First-principles data

Formula, Symmetry, Case, Functional, r²SCAN adsorption energy E_ads of molecularly adsorbed NH3 [eV]
(001)-oriented Y5NiS4 surface, I4/m, -, r²SCAN, -0.95
(010)-oriented Ba7In3O2 surface, Cmmm, -, r²SCAN, -0.44
Nb5Sb4, I4/m, (110) surface, r²SCAN, -1.06
(121)-oriented Er3Ag4Sn4 surface, Immm, -, r²SCAN, -1.35